Y3CuSnS7 (P63) by HSE12s → theoretical band gap Eg 2.64 eV
AuCl₂HNa₄ (P2/m) by MACE-MPA-0 (machine-learned potential) → formation enthalpy -0.98 eV atom⁻¹
wurtzite boron phosphide, -1.6% uniaxial strain along [11-20] by PBEsol → theoretical band gap Eg 0.63 eV; vs measured: unstrained BP (sphalerite): band gap = 2.1 eV (298 K, approximate)
aluminum monotelluride (Fm-3m) by r2SCAN+D3(BJ) → crystallographic density Dx 5.267 g/cm³, mean nearest-neighbour (NN) spacing 2.899 Å, a-axis length 5.798 Å, shortest interatomic distance involving Al 2.899 Å
H₄S₃SeSr₂ (Cm), -3% uniaxial strain along [001] by PBE0 → theoretical band gap Eg 4.96 eV
AsSiTe₂Zr₂ (P-4m2), +2.25% biaxial strain in the (001) plane by r2SCAN+rVV10 → mean atomic volume 23.7 Å3/atom
zinc-blende Si₀.₅Ge₀.₅ (F-43m), -0.5% uniaxial strain along [110] by MACE-MPA-0 (machine-learned potential) → mean atomic volume 21.6 Å3/atom
Fe₂GaZr₂ (C2/m) by SevenNet-l3i5 (machine-learned potential) → mean atomic volume 16.1 Å3/atom
rutile ruthenium dioxide, +2% biaxial strain in the (110) plane by r2SCAN → electron-phonon interaction constant lambda 0.504, mean free path of electrons at room temperature 5.548 nm
Ga4Al3P7 (R3m) by r2SCAN → hole conductivity effective mass (directional harmonic mean) 0.326 m_0
BaCu₂S₂ (P-3m1) by rSCAN (remark: doubtful: it includes the strain energy of another functional's geometry) → formation enthalpy -1.02 eV atom⁻¹
Mo₃PtRh₂ (P4/mmm), on the lattice of V3Rh2Pt by r2SCAN (remark: doubtful) → intraband plasma frequency ωp (E ∥ c) 4.800 eV